Simulation summary

WC gives tetragonal ordered In0.5Al0.5BSb2 (I-42m, no. 121) a theoretical band gap of 0.00 eV.
r2SCAN predicts that trigonal Ag1 Al3 Ti1 (P3m1, no. 156) (pressurized to 15 GPa) has a lattice constant a of 4.156 Å, a lattice constant c of 5.334 Å, a density of 4.927 g/cm³, a mean distance to the nearest neighbour of 2.525 Å, a shortest distance from Al to its first shell of neighbours of 2.475 Å and a longest distance from Al to its first shell of neighbours of 2.981 Å.
MACE-MPA-0 (machine-learned potential) gives tetragonal Ag1 Au1 Ir4 Y6 (I4/mmm, no. 139) a lowest optical phonon at the zone centre (negative if imaginary) of 47.77 cm⁻¹.
r2SCAN predicts that NbGe (Immm) (+0.75% uniaxial strain along [100]) has a volume of 17.7 Å³ per atom.